Compound, Symmetry, Case, Theory, Remark, Result
zinc-blende GaAs, F-43m, "silicon on the arsenic site paired with silicon on the arsenic site, charge -1, spin 1/2, about C2v symmetry, nucleus: As with 4 Ga at 2.45 to 2.49 Å, 4.01 Å from the atom with the most spin, mean of 2 alike", PBEsol on HSE06 geometries, probably depends on the cell's size, ⁷⁵As nuclear quadrupole coupling constant 11.7 MHz; spin-up minus spin-down electron count in the atom's Voronoi cell 0.039 electrons
zinc-blende InP, F-43m, "Be on In's site next to P on In's site, charge +1, Cs symmetry, local vibrational mode: the 5th highest of 14 found about its light atoms", r2SCAN, further local modes may be missing; the cell may be too small, fraction of the mode's kinetic energy localized on the defect's P atom 0.58; proportion of the vibrational mode's kinetic energy localised on one phosphorus atom 2.29 Å from the defect's phosphorus 0.12; fraction of the mode's kinetic energy on one P atom 2.27 Å from the defect P (larger fraction of 2 such atoms) 0.07; fraction of the mode's kinetic energy on a P atom 2.27 Å from the defect P (smaller fraction of 2 such atoms) 0.07; proportion of the vibrational mode's kinetic energy localised on one phosphorus atom 2.28 Å from the defect's phosphorus 0.06; angle between ⟨111⟩ and the displacement of the defect P atom 3 deg
α-GaN, -, "nitrogen interstitial paired with tin on the gallium site, lowest-energy configuration for each charge state", HSE06, the pair may not be bound; not checked against measurements, (+/0) level relative to the valence band maximum 1.84 eV; pressure coefficient of ε(+1/0) − E_V -18 meV/GPa; linear pressure coefficient of E_CBM − ε(+1/0) 56 meV/GPa
α-cristobalite SiO2(101) with 4.9 single silanols per nm², -, "band of the Si-O stretch of OH bonded to Hf and Si (one mode per cell) at the reacting site after the step Ge-O-H* + HfCl4 → Ge-O-HfCl3* + HCl (earlier: GeCl4 binds at O-H and loses Cl as HCl, then H2O replaces the grafted group's Cl with OH, releasing HCl (three times)), 1.6 nm² cell", rev-vdW-DF2, "such values missed their lab check in r2SCAN+rVV10; the product may have lower forms; less sure, as it couples to atoms that were held", harmonic vibrational frequency 764 cm⁻¹
corundum (Al2O3), -, "silicon on the aluminum site paired with hafnium on the aluminum site, charge +1, spin 1/2, about C3 symmetry, nucleus: O with 1 Si at 1.68 Å and 3 Al at 1.91 to 2.10 Å, 1.68 Å from the atom with the most spin, mean of 3 alike", HSE06, this charge is never the stable one, smallest-magnitude principal value of the ¹⁷O hyperfine tensor -23.5 MHz; intermediate-magnitude principal value of the ¹⁷O hyperfine tensor -23.7 MHz; ¹⁷O principal hyperfine coupling constant (largest in magnitude) -36.9 MHz; core correction A_1c to the ¹⁷O Fermi-contact hyperfine coupling 2.68 MHz
clean Ir(111), -, "ordered monolayer of the thiol C12H10S (R-SH → RS* + ½ H2, R = biphenyl-4-yl), coverage 5.24 molecules nm⁻², 2 per surface cell", r2SCAN+rVV10 on rev-vdW-DF2 geometries, this kind of calculation missed its lab check; such changes were mostly too negative, ΔWF upon coating -2.79 eV
MgZnSe2, P-4m2, "Li on Mg's site, an ordered alloy, with the pure elements as reservoirs", HSE06, not checked against measurements, formation energy with the Fermi level at midgap 0.89 eV; favoured charge state with the Fermi energy at the middle of the band gap -1 e; formation energy at the VBM for charge state +1 1.46 eV; formation energy at the VBM for charge state -1 2.37 eV
adsorbed HCl splitting into Cl* and H* on the Al/Ir-terminated IrAl (110) facet precovered with 7.8 Cl per nm², -, in-plane cell area 1.02 nm², harmonic transition-state theory on RPBE//rev-vdW-DF2, "the layer rearranges into a higher form than its reference, and a lower one may exist; the barrier may be too high, as the path starts above the reactants' lowest state", "log10 k_b (s⁻¹ per site, unit coverages) at 300 °C 7.5"
rutile SnO2, -, "gallium on the tin site paired with gallium on the tin site, charge -1, spin 1/2, about Cs symmetry, nucleus: Sn with 6 O at 2.05 to 2.10 Å, 3.64 Å from the atom with the most spin", PBEsol on HSE06 geometries, -, spin-up minus spin-down electron count in the atom's Voronoi cell -0.001 electrons
aqueous-phase reaction of NH2O⁻ with SiH(SiH3)F-SiH3 (Si cluster model) that breaks the Si-Si bond, -, "with 3 extra explicit water molecules and 1 M etchant, via an associative route", LC-ωPBE-D3(BJ)/SMD//B3LYP-D4, "this method missed its lab check; in ωB97M-V/SMD it lies below a neighboring minimum, so is no barrier from that side", "fourth transition-state free energy with respect to infinitely separated reactants (hydrogen transfer, 25 °C) 26.1 kJ mol⁻¹"
"single Ni atom adsorbed at an A-type, square-microfaceted step of Ag(111)", -, -, transition-state theory on r2SCAN+rVV10, "this method missed its lab check on barriers; functionals disagree on its spin; only a scale, as the barrier is under 3 kT", per-path rate constant for adatom hopping on the terrace at 100 °C 1.8e+11 s⁻¹; per-path rate constant for adatom hopping on the terrace at 250 °C 3.6e+11 s⁻¹; per-path rate constant for adatom hopping on the terrace at 400 °C 5.4e+11 s⁻¹
cubic Y2O3, -, "nitrogen on the oxygen site paired with aluminum on the yttrium site, charge +2, spin 1/2, on the Y site with 6 O at a mean 2.28 Å, about C1 symmetry, nucleus: Y with 6 O at 2.19 to 2.44 Å, 3.35 Å from the atom with the most spin", HSE06, the isotropic part lacks core polarization, isotropic part of the ⁸⁹Y hyperfine tensor -5.84 MHz; anisotropic ⁸⁹Y hyperfine parameter b (A∥ = a + 2b) -0.83 MHz
amorphous In-Ga-Zn oxide (In:Ga:Zn = 1:1:4), -, "O atom (bonded to 1 In and 2 Ga at 1.83 to 2.18 Å), defect-free, quenched sample 6", LAK on r2SCAN geometries, such values missed their lab check; a learned potential made the glass, ¹⁷O quadrupolar coupling constant C_Q 3.99 MHz
"OH-terminated m-HfO2(-111) (terminal OH: 2.3 nm⁻², bridging OH: 2.3 nm⁻²)", -, "surface Hf atom (bonded to 6 O, and to I of the adsorbate; 1.9 Å below the adsorbate-free surface's top heavy atom) beside intact adsorbed HI, θ = 0.76 nm⁻²", r2SCAN ΔSCF on r2SCAN+rVV10 geometries, "its lab check passed, but had no case like this; at best metastable, as a reacted form is lower; less sure for a transition metal in a compound", Hf 4f7/2 chemical shift referenced to the substrate's own Hf 4f7/2 line 0.15 eV; initial-state term of ΔE_B(Hf 4f7/2) relative to the substrate line 0.14 eV; final-state term of ΔE_B(Hf 4f7/2) relative to the substrate peak 0.01 eV
InAl3As4, P-43m, "Au on Al's site, an ordered alloy", r2SCAN with HSE06 band edges, a further charge may be stable, lowest stable charge state -2 e
hydroxylated monoclinic ZrO2(-111) surface (4.5 bridging OH/nm²), -, "Cl atom (in Cl4Ta; bonded to Ta, and to Zr of the surface; accepting an H bond from O; Cl-Ta 2.63 Å, Cl-surface Zr 2.75 Å) of the adsorbed product of the step O-H* + TaCl5 → O-TaCl4* + HCl, θ = 0.75 nm⁻²", PBEsol ΔSCF on r2SCAN+rVV10 geometries, "its lab check passed, but had no case like this; the product may have lower forms", binding energy E_b of the chlorine 2p3/2 level with respect to the vacuum level of the surface without adsorbates (calibrated to one measured line) 203.14 eV
amorphous In2O3 (a-In2O3), -, "12 non-hydroxyl O atoms (those within 4 Å of the defect) at interstitial H (charge -1; as a hydroxyl; nearest metals In at 2.6 Å, In at 2.7 Å, In at 2.7 Å, In at 2.9 Å and In at 2.9 Å)", r2SCAN, "not checked against measurements; a learned potential made the glass; metals trap two of the electrons, and in HSE06 such forms are almost never as stable as charge +1; includes a lasting rearrangement of the glass; without the cell's charged background, about 0.2 eV higher per unit of positive charge", average initial-state O 1s core-level binding energy shift relative to the same atoms in the defect-free structure -0.18 eV
"thermal Rh ALD recipe on Rh(100) with a Rh(HFAC)(CO)2 dose, then a dose of O2, then one of H2", -, "doses: 10 Pa for 2 s then 100 Pa for 10 s then 100 Pa for 10 s, with 5 s purges, hfac: hexafluoroacetylacetonate", a mean-field microkinetic model on RPBE//rev-vdW-DF2 (worse than guessing on published processes), "this model missed its lab check; the model has no sink for the precursor's carbon, so any that stays limits growth; saturation is unsure, as dense layers rebuild the surface; self-limited growth", net growth per cycle (GPC) of Rh at 200 °C 2.1 atoms/nm²; net growth per cycle (GPC) of Rh at 300 °C 1.8 atoms/nm²
diamond-cubic Ge, Fd-3m, "interstitial oxygen paired with nitrogen at a substitutional site, at the measured lattice, charge -1, C1 symmetry, local vibrational mode: the 4th highest of 4", r2SCAN, -, change in harmonic vibrational frequency upon ¹⁸O labeling of the ¹⁶O atom of the defect -13.5 cm⁻¹
vacuum-separated Hf0.5Zr0.5O2 (010) slab containing 6 cation planes and constructed from the non-centrosymmetric orthorhombic structure (space group Pca2_1), -, "Ps ∥ c, alternate-plane Hf/Zr order, 1 × (3 O substituted by 2 N) per face per 27 Å² cell", one-shot HSE06 on r2SCAN+rVV10 orbitals and geometries, not checked against measurements; the bare film is only metastable, "formation energy from the clean slab per 2 N substituted for 3 O (NH3 consumed, H2O released, negative if exothermic) 4.535 eV; change in ionization potential relative to the bare film (from the bulk VBM, averaged over both surfaces) -1.00 eV"
Co(iPr-dad)2 adsorbed on Si-terminated CoSi2(111) precovered with 16.1 Si per nm², -, "1.49 nm² cell, iPr-dad: 1,4-diisopropyl-1,4-diazabutadiene", optB88-vdW//rev-vdW-DF2, the same calculation in rev-vdW-DF2 missed its lab check on clean surfaces, binding energy to the surface (negative if bound) -1.80 eV
amorphous In-Ga-Zn oxide (In:Ga:Zn = 1:3:6), -, "Zn atom (bonded to 4 O; 3.77 Å from the defect) at an O vacancy holding one H (charge +1; as H on metal; the missing O was bonded to 1 Ga and 2 Zn; nearest metals Zn at 1.8 Å, Ga at 1.8 Å, Ga at 2.8 Å, Zn at 2.9 Å and Zn at 3.4 Å)", LAK on r2SCAN geometries, such values missed their lab check; a learned potential made the glass, ⁶⁷Zn quadrupolar coupling constant C_Q -18.9 MHz
a 4-atom Fe cluster on bare rutile TiO2(110), -, lowest heaped or upright form, r2SCAN+rVV10, depends on the slab's thickness, "min. d(Fe–Fe), intracluster 2.32 Å; nearest-neighbor distance to a surface O atom 1.98 Å; net atomic charge summed over the cluster, Bader method 1.86 e; Hirshfeld-partitioned net spin moment on the supported cluster 11.8 μ_B; E_adh (vs. isolated cluster at its as-adsorbed geometry, positive if bound) 5.95 eV"
Hf-O bond scission by aqueous HF2⁻ in HfF3-OSi(OH)3 (a model cluster for Hf silicate), -, "extra explicit waters: 3, etchant: 1 M, path: new group binds to the metal first", r2SCAN-D4/SMD//B3LYP-D4, "this method missed its lab check; in ωB97M-V/SMD it lies below a neighboring minimum, so is no barrier from that side; includes the metal's uptake of water; the metal may hold too few waters; forms with a further bridge, which can be much lower, were left out", Gibbs free energy change at 25 °C from the isolated reactants to the third transition state (transfer of hydrogen) -148.5 kJ mol⁻¹
reaction Ru(chd)(CO)* → Ru(chd)* + CO* on Al/Ru-terminated RuAl(110), -, "chd: 1,3-cyclohexadiene", RPBE//rev-vdW-DF2, -, forward activation barrier from the adsorbed reactant 0.25 eV
ZrO2 in the polar orthorhombic Pca2_1 structure with S substituted on 6.25% of the anion sites, -, "stress-free Zr32O60S4 supercell, uniform ferroelectric switching through the tetragonal phase", LDA, not checked against measurements; the tetragonal structure is distorted, energy barrier for polarization reversal 114.6 meV per formula unit; total energy change on polarization reversal with the dopant configuration frozen 0.0 meV per formula unit; spontaneous polarization P_s (half the switched charge along c) 67.5 μC cm⁻²
borosilicate glass with a 4:15 molar ratio of boron to silicon (model composition Si30B8O72), -, "reaction B-O + HCl → B-Cl + H-O of one molecule with one B-O bond, at one 1.36 Å bond picked as typical, with the attacked B bonded to 3 O, and the leaving O to 1 B and 1 Si at an angle of 149° to the bond, before the molecule comes", r2SCAN+rVV10, the glass is a bond-switching model, atoms-in-molecules (AIM) charge on the B undergoing attack 2.44 e; atoms-in-molecules (AIM) net charge of the leaving oxygen -1.63 e
B diffusion along the Σ9 (114)[1-10] STGB in bcc W, -, -, RPBE, the same calculation in r2SCAN missed its lab check, segregation energy from the energetically most favorable site in bulk tungsten (negative if exothermic) -3.87 eV
amorphous ternary oxide containing indium and gallium in a mole ratio of 2 to 1, -, "O atom (bonded to 3 In and 1 Ga at 1.91 to 2.30 Å), non-defective cell, melt-quench realization 5", r2SCAN with semicore states, such values missed their lab check; a learned potential made the glass, ¹⁷O quadrupolar coupling constant C_Q -3.58 MHz
β-Ga2O3, C2/m, "lithium on the gallium site paired with beryllium on the gallium site, lowest-energy configuration for each charge state", r2SCAN, its two charges lie on unlike sites or axes; not checked against measurements, (0/-) level relative to the valence band maximum 0.59 eV; pressure coefficient of ε(0/-1) − E_V 8 meV/GPa; linear pressure coefficient of E_CBM − ε(0/-1) 37 meV/GPa
4H-SiC, -, "scandium on the silicon site paired with magnesium on the silicon site, 4H phase, net charge +1, total spin 2, silicon h site and silicon k site, approximate point group Cs", r2SCAN on HSE06 geometries, the ground state is unsure, spin population summed over all C atoms 3.62 electrons; spin population summed over all Mg atoms 0.15 electrons; spin population summed over all Sc atoms 0.14 electrons; spin population summed over all Si atoms 0.10 electrons
interstitial hydrogen near the Al2O3/Si(001) heterointerface, -, "0.2 Å into the amorphous Al2O3 from interface 1, the upper (001) face of Si against Al2O3, bonded to 1 O at charge +1, bonded to 1 Si at charge -1", HSE06, one site in one model; its rebonding leaves an atom further out short of a bond; this method missed its lab check, isotropic 29Si hyperfine parameter at the most spin-polarized atom in charge state 0 -388.6 MHz